Computed values

LDA run on PbLa2SnO6 (lead lanthanum tin oxide) [R3] finished: mean atomic volume = 15.5 A^3/atom
PBE run on ordered Hf0.5Ti0.5N [P-6m2], +2% [1-100] uniaxial strain finished: density of electronic states g(E) within roughly 0.2 eV on either side of the Fermi level = 0.262 states/eV per atom, E(ε) − E(0) = 5.829 meV per atom, uniaxial stress (+ tensile, − compressive) = 8.574 GPa
PBE run on Al6Ga2P7N [Cm], +1.5% shear strain between [001] and [010] finished: average nearest-neighbor distance = 2.236 Å, shortest Al–X distance (X in the first shell) = 1.953 Å
MACE-MPA-0 (machine-learned potential) run on Mo2TaGeSi5 [Cm] finished: polycrystalline shear modulus in the Voigt-Reuss-Hill approximation = 151.4 GPa, VRH Young's modulus = 369.4 GPa, Poisson's ratio (Voigt–Reuss–Hill average) = 0.220, longitudinal wave velocity of the polycrystalline aggregate = 7.407 km/s, polycrystalline transverse sound velocity = 4.441 km/s, Debye temperature from elastic constants = 605.8 K
MACE-MPA-0 (machine-learned potential) run on VBC [P-6m2], +2.4% (11-20) biaxial strain finished: mean atomic volume = 7.7 A^3/atom
GFN1-xTB (tight binding) run on ordered In0.5Al0.25Ga0.25N [Cm], +1% (100) biaxial strain finished: mean atomic volume = 15.0 A^3/atom
HSE06 run on WO2, sheet finished: ionisation energy = 6.96 eV
PBEsol run on YScIn2N4 (yttrium scandium indium nitride) [Cm] finished: theoretical energy gap = 1.11 eV